{"formula": "La5Si3N", "sg": "I4/mcm", "xc": "DFT-r2SCAN", "plasma frequency [eV]": 1.48, "rms Fermi velocity [×10⁵ m/s]": 1.89, "resistivity times mean free path [×10⁻¹⁶ Ω m²]": 46.0, "lowest plasma frequency [eV]": 1.20, "highest plasma frequency [eV]": 1.60, "resistivity times mean free path along best axis [×10⁻¹⁶ Ω m²]": 39.1}
{"formula": "LaMoMnSi2", "sg": "I-4m2", "xc": "DFT-r2SCAN", "plasma frequency [eV]": 1.67, "rms Fermi velocity [×10⁵ m/s]": 1.98, "resistivity times mean free path [×10⁻¹⁶ Ω m²]": 39.3, "lowest plasma frequency [eV]": 1.20, "highest plasma frequency [eV]": 1.86, "resistivity times mean free path along best axis [×10⁻¹⁶ Ω m²]": 33.1}
{"formula": "PdNiMg4La2", "sg": "Amm2", "xc": "DFT-r2SCAN", "plasma frequency [eV]": 3.10, "rms Fermi velocity [×10⁵ m/s]": 3.78, "resistivity times mean free path [×10⁻¹⁶ Ω m²]": 21.3, "lowest plasma frequency [eV]": 2.10, "highest plasma frequency [eV]": 4.04, "resistivity times mean free path along best axis [×10⁻¹⁶ Ω m²]": 13.6}
{"formula": "Pd2SrAsP", "sg": "I4mm", "xc": "DFT-r2SCAN", "plasma frequency [eV]": 4.86, "rms Fermi velocity [×10⁵ m/s]": 6.78, "resistivity times mean free path [×10⁻¹⁶ Ω m²]": 14.3, "lowest plasma frequency [eV]": 4.37, "highest plasma frequency [eV]": 5.72, "resistivity times mean free path along best axis [×10⁻¹⁶ Ω m²]": 10.9}
{"formula": "Ni9Mn2Cr", "sg": "P4/mmm", "xc": "DFT-r2SCAN", "plasma frequency [eV]": 3.77, "rms Fermi velocity [×10⁵ m/s]": 3.36, "resistivity times mean free path [×10⁻¹⁶ Ω m²]": 13.3, "lowest plasma frequency [eV]": 3.35, "highest plasma frequency [eV]": 3.96, "resistivity times mean free path along best axis [×10⁻¹⁶ Ω m²]": 11.8}
{"formula": "PdPS4", "sg": "P-1", "xc": "r2SCAN+rVV10", "plasma frequency [eV]": 1.63, "rms Fermi velocity [×10⁵ m/s]": 2.01, "resistivity times mean free path [×10⁻¹⁶ Ω m²]": 42.3, "lowest plasma frequency [eV]": 0.76, "highest plasma frequency [eV]": 2.19, "resistivity times mean free path along best axis [×10⁻¹⁶ Ω m²]": 26.8}
{"formula": "CaLaIrCu", "sg": "Amm2", "xc": "DFT-r2SCAN", "plasma frequency [eV]": 3.71, "rms Fermi velocity [×10⁵ m/s]": 4.88, "resistivity times mean free path [×10⁻¹⁶ Ω m²]": 18.1, "lowest plasma frequency [eV]": 3.53, "highest plasma frequency [eV]": 4.02, "resistivity times mean free path along best axis [×10⁻¹⁶ Ω m²]": 16.4}
{"formula": "Bi3Ca10Sb3", "sg": "P-62m", "xc": "r2SCAN+rVV10", "plasma frequency [eV]": 0.68, "rms Fermi velocity [×10⁵ m/s]": 2.24, "resistivity times mean free path [×10⁻¹⁶ Ω m²]": 265, "lowest plasma frequency [eV]": 0.43, "highest plasma frequency [eV]": 1.01, "resistivity times mean free path along best axis [×10⁻¹⁶ Ω m²]": 129}